Simulation summary

* TiPd3Cu (Cmcm): r2SCAN meta-GGA average Bader volume of Ti 9.3 Å3, average Bader volume of Pd 16.6 Å3, average Bader volume of Cu 12.0 Å3
* C14H18N2O3S (P-1): r2SCAN+rVV10 electron effective mass for density of states calculations 9.5 m₀, electron effective density of states (Nc) at 300 K 7.3e+20 cm⁻³, energy separation to the next conduction band 0.00 eV, hole eff. mass 26 m₀, effective hole mass for density of states calculations 14 m₀, effective valence band density of states (300 K) 1.3e+21 cm⁻³